We ran DFT-r2SCAN on amorphous indium-titanium oxide with a cation ratio of In:Ti = 5:1 (remark: a learned potential made the glass; not checked against measurements; sensitive to soft modes) and found that its ionic part of the static dielectric constant is 13.9.

We ran DFT-r2SCAN on amorphous In-Sn-Zn oxide (In:Sn:Zn = 1:1:1) (remark: a learned potential made the glass; not checked against measurements; sensitive to soft modes) and found that its ionic part of the static dielectric constant is 11.1.

We ran DFT-r2SCAN on amorphous indium-gallium-zinc oxide with a cation ratio of In:Ga:Zn = 3:2:1 (remark: a learned potential made the glass; sensitive to soft modes) and found that its ionic part of the static dielectric constant is 10.2.

When amorphous Ga-Zn oxide (Ga:Zn = 5:1) is calculated with DFT-r2SCAN (remark: a learned potential made the glass; sensitive to soft modes), the ionic part of the static dielectric constant is 7.8.

We ran DFT-r2SCAN on amorphous indium-zinc oxide with a cation ratio of In:Zn = 5:1 (remark: a learned potential made the glass; sensitive to soft modes) and found that its ionic part of the static dielectric constant is 11.3.